Task: estimate the rev-vdW-DF2 result for Al(CH3)3* on hfac-precovered Ru(0001) (1.3 hfac/nm²) (1.59 nm² cell, hfac: hexafluoroacetylacetonate) (remark: an adsorbed state may be short-lived).
Answer: adsorbate net charge from Bader charge analysis 0.54 e, adsorbate-induced work function change -0.54 eV and upper end of the adsorbate's harmonic vibrational spectrum 3058 1/cm

Q: What does rev-vdW-DF2//r2SCAN+rVV10 give for the reaction H2S(g) → S(surface) + H2(g) on bare Rh(111) following sulfur adsorption, 8.0 × 10¹⁴ cm⁻² S added (0.75 nm^2 surface supercell) (remark: r2SCAN+rVV10 missed its lab check; r2SCAN+rVV10's magnetism here may be an artefact)?
A: The integral reaction energy at this coverage, averaged from zero coverage is -1.78 eV.

Task: estimate the hybrid DFT (HSE06) result for interstitial copper (Cu_i) in alpha-alumina [No. 167] (total magnetization (μB): 1 for q = +2, 0 for q = +1) (remark: from an extrapolated curve; such barriers missed their lab check, and real ones can be far lower).
Answer: hole capture barrier Eb (classical, CCD, initial charge state q = +1) 0.37 eV

Q: What does optB88-vdW//rev-vdW-DF2 give for the reaction MoH2Cp2* → MoHCp2* + H* on Mo/N-terminated β-Mo2N(001) (remark: the same calculation in rev-vdW-DF2 missed its lab check; an adsorbate's ring lies on the surface, and has nearly left its metal; it probably has a faster way to split)?
A: The activation energy from the adsorbed reactant is 0.46 eV.

Q: What does DFT (r2SCAN) give for an O atom (bonded to 3 Ga; 3.13 Å from the defect) at an O vacancy holding two H (charge 0; as two H on metals; the missing O was bonded to 3 Ga; nearest metals Ga at 1.6 Å, Ga at 2.0 Å, Ga at 2.1 Å, Ga at 3.0 Å and Ga at 3.6 Å) in Ga2O3 (amorphous) (remark: not checked against measurements; a learned potential made the glass; with the core hole its sign may differ)?
A: The initial-state ΔBE(O 1s) vs. the O mean in the defect-free film is 0.22 eV and the defect-induced initial-state shift in the O 1s binding energy of the same atom is 0.04 eV.

Q: What does r2SCAN on HSE06 geometries give for Mn on Hf's site in HfZrO4 [Pc] (polar orthorhombic phase, Hf and Zr in alternate (001) planes, charge -1, spin 2, about C1 symmetry, nucleus: Zr with 7 O at 2.04 to 2.25 Å, 3.37 Å from the atom with the most spin)?
A: The net unpaired spin inside the atomic Voronoi polyhedron is 0.003 electrons.

Q: What does optB86b-vdW give for a parallel bilayer of GaSe-type AlSe in AbbA BccB stacking (bottom-up stacking notation, uppercase anions) (remark: not checked against measurements)?
A: The energy of the valence band top measured from the vacuum level above is -5.755 eV and the EC − E_vac,top is -4.077 eV.

Task: estimate the r2SCAN+rVV10//rev-vdW-DF2 result for adsorbed CH2CHCH on the Ni-terminated δ-phase Ni2Si(100) slab (lattice parameters b < a < c) with a preadsorbed Si coverage of 15.3 nm⁻² (cell cross-section 1.05 nm^2) (remark: the same calculation in rev-vdW-DF2 missed its lab check on clean surfaces; the surface itself rearranges).
Answer: ΔE_form (ref. CH4(g) and H2(g)) 2.57 eV and coverage-induced change in adsorption energy from the clean surface (positive if weaker) -0.48 eV